First-principles data

Q: What does PBEsol on HSE06 geometries give for La on Hf's site next to Ta on Hf's site in monoclinic HfO2 (P21/c) (charge -1, spin 1/2, about C1 symmetry, nucleus: Hf with 7 O at 2.04 to 2.24 Å, 3.5 Å from the atom with the most spin)?
A: The ∫(ρ↑ − ρ↓) dV over the atom's Voronoi cell is 0.008 electrons.